Computed values

r²SCAN on r²SCAN+rVV10 geometries gives a surface W atom (bonded to 10 W, and to Ga of the adsorbate; level with the adsorbate-free surface's top heavy atom) beside intact adsorbed GaMe3 on adsorbate-free W(110) (coverage = 0.88/nm2) (remark: at best metastable, as a reacted form is lower) a Bader charge of W (ground state) of -0.04 e and a Bader charge of W (with the core hole, counting its charge) of -0.65 e.